pristine Cu(111), reaction Ru(tmm)(CO)3 → Ru(tmm)(CO)2* + CO* (Ru(tmm)(CO)3 = tricarbonyl(trimethylenemethane)ruthenium) at a full inhibitor layer of butanethiol (bound by BuSH → C4H9S* + ½ H2; 6.1 per nm²), 1.48 nm² cell, gas at 10 Pa by transition-state theory on r2SCAN+rVV10 (remark: not checked against measurements; a structure isn't fully relaxed; a surface atom is drawn up, over an unknown barrier; from a constrained structure, not a true saddle; the inhibitors move aside, over an unknown barrier; with estimated vibrations) => log10 of the first-order pre-exponential factor for reaction of the adsorbed species in s⁻¹ at 250 °C 12.6, log10 of the rate constant from the adsorbed state in s⁻¹ at 250 °C -28.4, log10 of the reaction probability per impingement at T = 250 °C -44.0
bare TiN(100), reaction Si2Cl6 → Si(SiCl3)Cl2* + Cl* at a full inhibitor layer of aniline (bound by aniline → C6H6N* + ½ H2; 4.5 per nm²), 1.78 nm² cell, gas at 10 Pa by transition-state theory on r2SCAN+rVV10 (remark: not checked against measurements; from a constrained structure, not a true saddle; its electronic state is in doubt; the top may be a constrained point on the way into the layer; with estimated vibrations) => log10 of the first-order pre-exponential factor for reaction of the adsorbed species in s⁻¹ at 400 °C 11.8, log10 of the rate constant from the adsorbed state in s⁻¹ at 400 °C -3.2
pristine W(110), reaction Hf(NMe2)4 → C8H23HfN4* + H* (by C-H scission; Hf(NMe2)4 = tetrakis(dimethylamido)hafnium) at a full inhibitor layer of butyltrihydroxysilane (bound by Si(nBu)(OH)3 → SiC4H11O3* + ½ H2; 5.4 per nm²), 1.48 nm² cell, gas at 10 Pa by transition-state theory on r2SCAN+rVV10 (remark: not checked against measurements; from a constrained structure, not a true saddle; includes a rearrangement of the surface; other bonds change too; the inhibitors move aside, over an unknown barrier; with estimated vibrations) => log10 of the first-order pre-exponential factor for reaction of the adsorbed species in s⁻¹ at 250 °C 8.5, log10 of the rate constant from the adsorbed state in s⁻¹ at 250 °C -69.6
pristine Ru(10-10), reaction MoOCl4 → MoCl4* + O*, 0.92 nm² cell, gas at 10 Pa by transition-state theory on r2SCAN+rVV10 (remark: this method missed its lab check on sticking probabilities; a bond of the adsorbed molecule is much longer than in the gas; a higher saddle may lie on the way; r2SCAN+rVV10's magnetism here may be an artefact; with estimated vibrations) => log10 of the first-order pre-exponential factor for reaction of the adsorbed species in s⁻¹ at 250 °C 12.6, log10 of the rate constant from the adsorbed state in s⁻¹ at 250 °C 7.8
amorphous HfO$_{2}$ surface with an OH density of 6.7 nm⁻², reaction O-H* + HfCl4 → O-HfCl3* + HCl at a full inhibitor layer of pivalic acid (bound by tBuCOOH + OH* → C5H9O2* + H2O; 3.3 per nm²), less one molecule per cell,, 1.19 nm² cell, gas at 10 Pa by transition-state theory on r2SCAN+rVV10 (remark: not checked against measurements; from a constrained structure, not a true saddle; one patch of a glass that a learned potential made; with estimated vibrations) => log10 of the first-order pre-exponential factor for reaction of the adsorbed species in s⁻¹ at 250 °C 13.1